{"compound": "Fe1 In3 Rh2", "space_group": "P4/mmm", "method": "PET-OMat-S (machine-learned potential)", "remark": "not the ground state", "VRH shear modulus G [GPa]": 37.65, "Young's modulus (Voigt–Reuss–Hill average) [GPa]": 101.9, "elastic tensor component C11 [GPa]": 151.9, "elastic tensor component C12 [GPa]": 107.4, "elastic tensor component C13 [GPa]": 102.8, "elastic tensor component C33 [GPa]": 123.3}
{"compound": "Li1 Pd1 Ti8 Zn2", "space_group": "I4/mmm", "method": "PET-OMAD-S (machine-learned potential)", "VRH shear modulus G [GPa]": 35.39, "Young's modulus (Voigt–Reuss–Hill average) [GPa]": 95.64, "elastic tensor component C11 [GPa]": 138.8, "elastic tensor component C12 [GPa]": 79.90, "elastic tensor component C13 [GPa]": 101.8, "elastic tensor component C33 [GPa]": 119.2}
{"compound": "F5 Pb2 Rb1", "space_group": "I4/mmm", "method": "rev-vdW-DF2", "VRH shear modulus G [GPa]": 14.86, "Young's modulus (Voigt–Reuss–Hill average) [GPa]": 38.12, "elastic tensor component C11 [GPa]": 92.27, "elastic tensor component C12 [GPa]": 33.27, "elastic tensor component C13 [GPa]": 6.78}
{"compound": "PtSe2O8", "space_group": "C2/m", "method": "rev-vdW-DF2", "VRH shear modulus G [GPa]": 7.03, "Young's modulus (Voigt–Reuss–Hill average) [GPa]": 19.02, "Voigt-Reuss-Hill Poisson ratio ν_VRH": 0.352}
{"compound": "Mg1 Ni5 Sn1", "space_group": "P4/mmm", "method": "PET-OMat-S (machine-learned potential)", "VRH shear modulus G [GPa]": 43.51, "Young's modulus (Voigt–Reuss–Hill average) [GPa]": 117.5, "elastic tensor component C11 [GPa]": 147.5, "elastic tensor component C12 [GPa]": 120.7, "elastic tensor component C13 [GPa]": 113.0, "elastic tensor component C33 [GPa]": 189.8}
{"compound": "Co1 Fe4 Ni3", "space_group": "R3m", "method": "MACE-MPA-0 (machine-learned potential)", "VRH shear modulus G [GPa]": 46.03, "Young's modulus (Voigt–Reuss–Hill average) [GPa]": 125.9, "elastic tensor component C11 [GPa]": 257.4, "elastic tensor component C12 [GPa]": 113.7, "elastic tensor component C13 [GPa]": 94.63, "elastic tensor component C33 [GPa]": 304.3}
{"compound": "Ca1 Ir2 O6 Sr1", "space_group": "C2/m", "method": "DFT-PBEsol", "remark": "doubtful", "VRH shear modulus G [GPa]": 77.31, "Young's modulus (Voigt–Reuss–Hill average) [GPa]": 201.9, "Voigt-Reuss-Hill Poisson ratio ν_VRH": 0.306, "longitudinal wave speed cL in a polycrystal [km/s]": 5.630, "shear sound speed (polycrystalline) [km/s]": 2.979, "ΘD (elastic) [K]": 438.0}
{"compound": "L10 VIr", "space_group": "P4/mmm", "method": "MACE-MPA-0 (machine-learned potential)", "VRH shear modulus G [GPa]": 116.8, "Young's modulus (Voigt–Reuss–Hill average) [GPa]": 305.2, "elastic tensor component C11 [GPa]": 475.6, "elastic tensor component C12 [GPa]": 110.9, "elastic tensor component C13 [GPa]": 193.1, "elastic tensor component C33 [GPa]": 412.9}
{"compound": "Pd5Ni4", "space_group": "Immm", "method": "SevenNet-0 (machine-learned potential)", "VRH shear modulus G [GPa]": 44.45, "Young's modulus (Voigt–Reuss–Hill average) [GPa]": 123.7, "Voigt-Reuss-Hill Poisson ratio ν_VRH": 0.391, "longitudinal wave speed cL in a polycrystal [km/s]": 4.869, "shear sound speed (polycrystalline) [km/s]": 2.060, "ΘD (elastic) [K]": 291.1}
{"compound": "Mn4NiAl5", "space_group": "P4/mmm", "method": "PET-OMat-S (machine-learned potential)", "VRH shear modulus G [GPa]": 84.21, "Young's modulus (Voigt–Reuss–Hill average) [GPa]": 211.3, "elastic tensor component C11 [GPa]": 283.9, "elastic tensor component C12 [GPa]": 62.54, "elastic tensor component C13 [GPa]": 109.2, "elastic tensor component C33 [GPa]": 177.4}
{"compound": "ordered Si0.5Ge0.5", "space_group": "P3m1", "method": "DFT-r2SCAN", "VRH shear modulus G [GPa]": 63.36, "Young's modulus (Voigt–Reuss–Hill average) [GPa]": 152.1, "elastic tensor component C11 [GPa]": 177.4, "elastic tensor component C12 [GPa]": 46.00, "elastic tensor component C13 [GPa]": 29.67}
{"compound": "Cs2 I5 Sc1", "space_group": "P4/mmm", "method": "DFT-r2SCAN", "VRH shear modulus G [GPa]": 4.25, "Young's modulus (Voigt–Reuss–Hill average) [GPa]": 11.04, "elastic tensor component C11 [GPa]": 17.68, "elastic tensor component C12 [GPa]": 1.46, "elastic tensor component C13 [GPa]": 4.13}
{"compound": "HgCd3Se2Te2", "space_group": "R3m", "method": "Stillinger-Weber (force field)", "VRH shear modulus G [GPa]": 22.24, "Young's modulus (Voigt–Reuss–Hill average) [GPa]": 57.66, "elastic tensor component C11 [GPa]": 78.48, "elastic tensor component C12 [GPa]": 31.95, "elastic tensor component C13 [GPa]": 30.11, "elastic tensor component C33 [GPa]": 83.39}
{"compound": "CuMoO4-III", "space_group": "P-1", "method": "DFT-r2SCAN", "remark": "not the ground state", "VRH shear modulus G [GPa]": 52.65, "Young's modulus (Voigt–Reuss–Hill average) [GPa]": 135.4, "maximum atom-resolved spin moment [Bohr magnetons]": 0.686, "Voigt-Reuss-Hill Poisson ratio ν_VRH": 0.286, "longitudinal wave speed cL in a polycrystal [km/s]": 5.622, "shear sound speed (polycrystalline) [km/s]": 3.077}
{"compound": "Ir1 Sc1 Si3", "space_group": "I4mm", "method": "PET-OMat-S (machine-learned potential)", "VRH shear modulus G [GPa]": 32.67, "Young's modulus (Voigt–Reuss–Hill average) [GPa]": 90.33, "elastic tensor component C11 [GPa]": 143.2, "elastic tensor component C12 [GPa]": 118.3, "elastic tensor component C13 [GPa]": 102.7, "elastic tensor component C33 [GPa]": 241.3}
{"compound": "S1 Se1 Sn4 Te2", "space_group": "C2/m", "method": "SevenNet-0 (machine-learned potential)", "VRH shear modulus G [GPa]": 19.27, "Young's modulus (Voigt–Reuss–Hill average) [GPa]": 49.64, "Voigt-Reuss-Hill Poisson ratio ν_VRH": 0.288, "longitudinal wave speed cL in a polycrystal [km/s]": 3.302, "shear sound speed (polycrystalline) [km/s]": 1.801, "ΘD (elastic) [K]": 193.8}
{"compound": "Ag6AsPTe8", "space_group": "Pm", "method": "PET-OMAD-S (machine-learned potential)", "VRH shear modulus G [GPa]": 10.32, "Young's modulus (Voigt–Reuss–Hill average) [GPa]": 28.59, "Voigt-Reuss-Hill Poisson ratio ν_VRH": 0.385, "longitudinal wave speed cL in a polycrystal [km/s]": 2.992, "shear sound speed (polycrystalline) [km/s]": 1.295, "ΘD (elastic) [K]": 140.3}
{"compound": "Al1 Co2", "space_group": "P63/mmc", "method": "MACE-MPA-0 (machine-learned potential)", "VRH shear modulus G [GPa]": 58.25, "Young's modulus (Voigt–Reuss–Hill average) [GPa]": 158.4, "elastic tensor component C11 [GPa]": 314.7, "elastic tensor component C12 [GPa]": 149.1, "elastic tensor component C13 [GPa]": 103.2, "elastic tensor component C33 [GPa]": 357.8}
{"compound": "Ag1 Cu1 Ga2 Se1 Te3", "space_group": "Pc", "method": "PET-MAD-S 1.6+D3(BJ) (machine-learned potential)", "VRH shear modulus G [GPa]": 18.17, "Young's modulus (Voigt–Reuss–Hill average) [GPa]": 48.72, "highest Gamma-point phonon wavenumber of the calculated cell [cm^-1]": 235.6, "ΔE relative to the P1 ordered structure (67% unlike pairs) [meV per atom]": 29.90, "Voigt-Reuss-Hill Poisson ratio ν_VRH": 0.341, "longitudinal wave speed cL in a polycrystal [km/s]": 3.573}
{"compound": "Na1 S1", "space_group": "Cmce", "method": "DFT-PBEsol", "VRH shear modulus G [GPa]": 8.93, "Young's modulus (Voigt–Reuss–Hill average) [GPa]": 23.36, "Voigt-Reuss-Hill Poisson ratio ν_VRH": 0.308, "longitudinal wave speed cL in a polycrystal [km/s]": 3.929, "shear sound speed (polycrystalline) [km/s]": 2.070}
{"compound": "Lu2Co3NiSi4", "space_group": "C222", "method": "PET-OMat-S (machine-learned potential)", "VRH shear modulus G [GPa]": 82.90, "Young's modulus (Voigt–Reuss–Hill average) [GPa]": 209.1, "Voigt-Reuss-Hill Poisson ratio ν_VRH": 0.261, "longitudinal wave speed cL in a polycrystal [km/s]": 5.625, "shear sound speed (polycrystalline) [km/s]": 3.197, "ΘD (elastic) [K]": 436.1}
{"compound": "Hf3 N1 V1", "space_group": "Pm-3m", "method": "PET-OMat-S (machine-learned potential)", "VRH shear modulus G [GPa]": 84.45, "Young's modulus (Voigt–Reuss–Hill average) [GPa]": 214.6, "elastic tensor component C11 [GPa]": 263.0, "elastic tensor component C12 [GPa]": 102.1, "elastic tensor component C44 [GPa]": 87.23, "Voigt-Reuss-Hill Poisson ratio ν_VRH": 0.270}
{"compound": "YSc3O6", "space_group": "R-3", "method": "DFT-r2SCAN", "VRH shear modulus G [GPa]": 80.02, "Young's modulus (Voigt–Reuss–Hill average) [GPa]": 202.8, "elastic tensor component C11 [GPa]": 316.5, "elastic tensor component C12 [GPa]": 121.2, "elastic tensor component C13 [GPa]": 69.17}
{"compound": "Ga2RuIr", "space_group": "Fm-3m", "method": "MACE-MPA-0 (machine-learned potential)", "VRH shear modulus G [GPa]": 91.24, "Young's modulus (Voigt–Reuss–Hill average) [GPa]": 241.4, "elastic tensor component C11 [GPa]": 359.2, "elastic tensor component C12 [GPa]": 161.4, "elastic tensor component C44 [GPa]": 86.46, "Voigt-Reuss-Hill Poisson ratio ν_VRH": 0.323}
{"compound": "Sn7S6Se", "space_group": "R-3", "method": "PET-MAD-S 1.6 (machine-learned potential)", "VRH shear modulus G [GPa]": 24.08, "Young's modulus (Voigt–Reuss–Hill average) [GPa]": 57.85, "elastic tensor component C11 [GPa]": 68.95, "elastic tensor component C12 [GPa]": 15.28, "elastic tensor component C13 [GPa]": 20.42, "elastic tensor component C33 [GPa]": 44.38}
{"compound": "Au1 Cu2 In2 Ni1 Zr2", "space_group": "P-4m2", "method": "PET-OMat-S (machine-learned potential)", "VRH shear modulus G [GPa]": 44.47, "Young's modulus (Voigt–Reuss–Hill average) [GPa]": 118.9, "elastic tensor component C11 [GPa]": 192.9, "elastic tensor component C12 [GPa]": 63.06, "elastic tensor component C13 [GPa]": 106.3, "elastic tensor component C33 [GPa]": 152.8}
{"compound": "O6 Rb2 Ru1 Sc1", "space_group": "Fm-3m", "system": "in the K2ScRuO6 lattice", "method": "MACE-MPA-0 (machine-learned potential)", "VRH shear modulus G [GPa]": 75.36, "Young's modulus (Voigt–Reuss–Hill average) [GPa]": 193.2, "elastic tensor component C11 [GPa]": 264.9, "elastic tensor component C12 [GPa]": 88.75, "elastic tensor component C44 [GPa]": 67.90, "Voigt-Reuss-Hill Poisson ratio ν_VRH": 0.282}
{"compound": "Ni1 Pt1 Zn10", "space_group": "Imm2", "method": "PET-OMat-S (machine-learned potential)", "VRH shear modulus G [GPa]": 40.92, "Young's modulus (Voigt–Reuss–Hill average) [GPa]": 108.8, "Voigt-Reuss-Hill Poisson ratio ν_VRH": 0.329, "longitudinal wave speed cL in a polycrystal [km/s]": 4.248, "shear sound speed (polycrystalline) [km/s]": 2.144, "ΘD (elastic) [K]": 296.2}
{"compound": "As2 Ga4 N1 P1", "space_group": "P-4m2", "method": "DFT-PBEsol", "VRH shear modulus G [GPa]": 49.41, "Young's modulus (Voigt–Reuss–Hill average) [GPa]": 124.9, "elastic tensor component C11 [GPa]": 163.1, "elastic tensor component C12 [GPa]": 43.46, "elastic tensor component C13 [GPa]": 63.61, "elastic tensor component C33 [GPa]": 128.5}
{"compound": "Cu2 Ga3 Ni1 Sc2 Zr1", "space_group": "Cm", "method": "SevenNet-0 (machine-learned potential)", "VRH shear modulus G [GPa]": 17.61, "Young's modulus (Voigt–Reuss–Hill average) [GPa]": 50.04, "highest Gamma-point phonon wavenumber of the calculated cell [cm^-1]": 209.0, "relative energy E_rel (reference: Amm2 ordering) [meV per atom]": 0.444, "Voigt-Reuss-Hill Poisson ratio ν_VRH": 0.421, "longitudinal wave speed cL in a polycrystal [km/s]": 4.436}
{"compound": "Ca1 I6 In1 Pb1 Tl1", "space_group": "R3", "method": "PET-OMat-S (machine-learned potential)", "VRH shear modulus G [GPa]": 3.96, "Young's modulus (Voigt–Reuss–Hill average) [GPa]": 10.90, "elastic tensor component C11 [GPa]": 20.00, "elastic tensor component C12 [GPa]": 15.24, "elastic tensor component C13 [GPa]": 11.76, "elastic tensor component C33 [GPa]": 17.28}
{"compound": "As1 Cu1 Zn1", "space_group": "P63mc", "method": "SevenNet-0 (machine-learned potential)", "VRH shear modulus G [GPa]": 21.05, "Young's modulus (Voigt–Reuss–Hill average) [GPa]": 57.13, "elastic tensor component C11 [GPa]": 129.7, "elastic tensor component C12 [GPa]": 81.65, "elastic tensor component C13 [GPa]": 36.33, "elastic tensor component C33 [GPa]": 76.43}